Computed values

Q: What does GW (G0W0@r2SCAN) give for Ba4SrAu2S2O6 in C2/m?
A: The computed bandgap is 2.69 eV.

Task: estimate the PBEsol result for potassium gold sulfide (KAu3S2) in P-3m1.
Answer: minimum optical phonon frequency ω_min at the Γ point (imaginary modes negative) 45.57 cm^-1, mean clamped-ion dielectric constant 7.200 and polarization-averaged long-wavelength refractive index 2.683

Task: estimate the PBEsol result for Al3ZnP2 in C2/m.
Answer: E_f 0.09 eV per atom

Task: estimate the GW (G0W0@PBE) result for zinc sulphide in P3m1 (under biaxial strain of +1.6% in the (0001) plane).
Answer: computed bandgap 3.19 eV
Experimentally, ZnS (phase not stated) has a band gap of 3.8 eV (n-type).

Task: estimate the r2SCAN result for Hg2Zn2Se3Te in Cm (with the lattice vectors of Cd2Zn2Se3Te).
Answer: minimum optical phonon frequency ω_min at the Γ point (imaginary modes negative) 19.20 cm^-1

Q: What does HSE06 give for ScAgZnAl intermetallic in F-43m (under biaxial strain of +1% in the (001) plane)?
A: The minimum optical phonon frequency ω_min at the Γ point (imaginary modes negative) is 119.0 cm^-1.

Q: What does PET-MAD-S 1.6 (machine-learned potential) give for Nb2Ni3Co in R-3m (at 7.5 GPa)?
A: The cell volume per atom is 12.2 Å3/atom.

Q: What does DD-r2SCANH give for Be6S5O in P31m (+0.8% biaxial strain in the (0001) plane)?
A: The computed lowest direct bandgap is 5.569 eV.

Q: What does HSE06+D3(BJ) give for TaNSe in R-3m?
A: The computed lowest direct bandgap is 0.734 eV.

Task: estimate the PBEsol result for ordered In0.75Ga0.25N in Cm.
Answer: longitudinal wave velocity of the polycrystalline aggregate 5.785 km/s, v_t (polycrystal) 3.029 km/s and Debye characteristic temperature from elastic data 414.6 K

Q: What does r2SCAN+D3(BJ)-ATM give for Hf2NbSe2Te4 in P3m1 (+1.5% uniaxial strain along [11-20], other dimensions held)?
A: The near-Fermi-level density of states (DOS, window half-width ≈ 0.2 eV) is 0.367 states/eV per atom, the strain energy is 1.645 meV atom⁻¹ and the uniaxial tensile stress (negative in compression) is 1.335 GPa.

Q: What does LC-ωPBE+SOC give for In2Al5Sb4As3 in R3m (at 2 GPa)?
A: The computed lowest direct bandgap is 5.467 eV.